Computed values

Q: What does r²SCAN give for Rh4In3Ga (space group P4/mmm)?
A: The volume per atom is 15.7 Å3/atom.

Q: What does the study of a defect (r2SCAN, against HSE06's band edges) give for an oxygen-site vacancy (V_O) in silver metagermanate (space group P212121)?
A: The defect formation energy for a midgap Fermi level, minimized over the allowed atomic chemical potentials is 1.65 eV.